Calculated properties

KTe2O6 in R-3m, rhombohedral
functional: DD-r2SCANH with spin-orbit coupling
Eg^dir − Eg (DD-r2SCANH): 0.00 eV

CsGeH3 in P2_1/m, monoclinic
functional: DD-r2SCANH with spin-orbit coupling
Eg^dir − Eg (DD-r2SCANH): 0.30 eV

CsYP2Se6 in P312, trigonal
functional: DD-r2SCANH with spin-orbit coupling
Eg^dir − Eg (DD-r2SCANH): 0.18 eV

CuAlS2 in Pna21
functional: DD-r2SCANH with spin-orbit coupling
Eg^dir − Eg (DD-r2SCANH): 0.00 eV